Computed values

| Crystal | Case | Functional | Remark | Result |
|---|---|---|---|---|
| pristine Ru(0001) | reaction [C6H5N]H* + HfCp(NMe2)3 → [C6H5N]Hf(C5H5)(NMe2)2* + HNMe2 (HfCp(NMe2)3 = (cyclopentadienyl)tris(dimethylamido)hafnium) at a full inhibitor layer of aniline (bound by aniline → C6H6N* + ½ H2; 1.9 per nm²), surface cell area 1.57 nm², p = 10 Pa | transition-state theory on optB88-vdW//r2SCAN+rVV10 | not checked against measurements; with estimated vibrations | log10 of the net rate per site in s⁻¹ at 150 °C, ignoring competing reactions -0.9; log10 of the net rate per site in s⁻¹ at 250 °C, ignoring competing reactions -2.1; log10 of the net rate per site in s⁻¹ at 350 °C, ignoring competing reactions -2.8 |
| a-SiO2 slab with 4.1 surface OH per nm² | reaction O-H* + Mo(cht)(CO)3 → O-Mo(CO)3(cht·H)* (Mo(cht)(CO)3 = tricarbonyl(cycloheptatriene)molybdenum) at a full inhibitor layer of acetic acid (bound by AcOH + OH* → C2H3O2* + H2O; 3.4 per nm²), surface cell area 1.45 nm², p = 10 Pa | transition-state theory on rev-vdW-DF2//r2SCAN+rVV10 | not checked against measurements; one patch of a glass that a learned potential made; the product can fall back, so it assumes a further step that takes 1 s; the slab has a lower form; with estimated vibrations | log10 of the net rate per site in s⁻¹ at 150 °C, ignoring competing reactions -27.2; log10 of the net rate per site in s⁻¹ at 250 °C, ignoring competing reactions -24.7; log10 of the net rate per site in s⁻¹ at 350 °C, ignoring competing reactions -23.0 |
| amorphous Si3N4 with 4.3 NH2 and 4.3 NH per nm² | reaction [C4H10O3Si]H* + Ru(EtCp)2 → [C4H10O3Si]Ru(EtCp)* + EtCpH (Ru(EtCp)2 = bis(ethylcyclopentadienyl)ruthenium) at a full inhibitor layer of butyltrihydroxysilane (bound by Si(nBu)(OH)3 + NH2* → SiC4H11O3* + NH3; 3.4 per nm²), less one molecule per cell,, 1.16 nm² cell, gas at 10 Pa | transition-state theory on HSE06-D3(BJ)//r2SCAN+rVV10 | not checked against measurements; its edge-sharing tetrahedra may be unusually reactive; one patch of a glass that a learned potential made; the product can fall back, so it assumes a further step that takes 1 s; the reference layer relaxed to a lower form; the slab has a lower form; with estimated vibrations | log10 of the net rate per site in s⁻¹ at 150 °C, ignoring competing reactions -20.0; log10 of the net rate per site in s⁻¹ at 250 °C, ignoring competing reactions -15.6; log10 of the net rate per site in s⁻¹ at 350 °C, ignoring competing reactions -12.5 |
| pristine Cu(111) | reaction iPrOH → C3H7O* + H* (by C-H scission; iPrOH = isopropanol), surface cell area 0.88 nm², p = 10 Pa | transition-state theory on r2SCAN+rVV10 | this method missed its lab check on sticking probabilities; a structure isn't fully relaxed; assumes that the H is carried off; with estimated vibrations | log10 of the net rate per site in s⁻¹ at 150 °C, ignoring competing reactions -5.4; log10 of the net rate per site in s⁻¹ at 250 °C, ignoring competing reactions -4.2; log10 of the net rate per site in s⁻¹ at 350 °C, ignoring competing reactions -3.4; log10 of the net rate per site in s⁻¹ at 450 °C, ignoring competing reactions -2.8 |
| a-HfO2 slab with 6.7 surface OH per nm² | reaction O-H* + HfCp(NMe2)3 → O-Hf(C5H5)(NMe2)2* + HNMe2 (HfCp(NMe2)3 = (cyclopentadienyl)tris(dimethylamido)hafnium) at a full inhibitor layer of methanethiol (bound by MeSH + OH* → CH3S* + H2O; 3.3 per nm²), surface cell area 1.19 nm², p = 10 Pa | transition-state theory on r2SCAN+rVV10 | not checked against measurements; a spectator ligand has slipped on or left its metal; one patch of a glass that a learned potential made; the top may be a constrained point on the way into the layer; with estimated vibrations | log10 of the net rate per site in s⁻¹ at 150 °C, ignoring competing reactions -16.8; log10 of the net rate per site in s⁻¹ at 250 °C, ignoring competing reactions -14.9; log10 of the net rate per site in s⁻¹ at 350 °C, ignoring competing reactions -13.7 |
| clean TiN(100) | reaction [C2H3O2]* + Ru(PhEt)(Et-chd) → [C2H3O2]Ru(PhEt)* + Et-chd (Ru(PhEt)(Et-chd) = (1-ethyl-1,4-cyclohexadiene)(ethylbenzene)ruthenium) at a full inhibitor layer of acetic acid (bound by AcOH → C2H3O2* + ½ H2; 5.6 per nm²), surface cell area 1.78 nm², p = 10 Pa | transition-state theory on rev-vdW-DF2//r2SCAN+rVV10 | not checked against measurements; from a constrained structure, not a true saddle; its electronic state is in doubt; the final products' energy is unknown; with estimated vibrations | log10 of the net rate per site in s⁻¹ at 150 °C, ignoring competing reactions -59.8; log10 of the net rate per site in s⁻¹ at 250 °C, ignoring competing reactions -48.6; log10 of the net rate per site in s⁻¹ at 350 °C, ignoring competing reactions -41.0 |
| pristine W(110) | reaction HfCl4 → HfCl3* + Cl* at a full inhibitor layer of methanethiol (bound by MeSH → CH3S* + ½ H2; 8.1 per nm²), surface cell area 1.48 nm², p = 10 Pa | transition-state theory on optB88-vdW//r2SCAN+rVV10 | not checked against measurements; a product has no bond to the surface, and might desorb; other bonds change too; the inhibitors move aside, over an unknown barrier; the product can fall back, so it assumes a further step that takes 1 s; with estimated vibrations | log10 of the net rate per site in s⁻¹ at 150 °C, ignoring competing reactions -5.2; log10 of the net rate per site in s⁻¹ at 250 °C, ignoring competing reactions -6.9; log10 of the net rate per site in s⁻¹ at 350 °C, ignoring competing reactions -8.0 |
| amorphous Al2O3 with 7.2 OH per nm² | reaction O-H* + PH3 → O-PH2* + H2, 1.11 nm² cell, gas at 10 Pa | transition-state theory on optB88-vdW//r2SCAN+rVV10 | r2SCAN+rVV10 missed its lab check on sticking probabilities; includes a surface proton's move; one patch of a glass that a learned potential made; other bonds change too; the slab has a lower form | log10 of the net rate per site in s⁻¹ at 150 °C, ignoring competing reactions -21.4; log10 of the net rate per site in s⁻¹ at 250 °C, ignoring competing reactions -17.2; log10 of the net rate per site in s⁻¹ at 350 °C, ignoring competing reactions -14.3; log10 of the net rate per site in s⁻¹ at 450 °C, ignoring competing reactions -12.2 |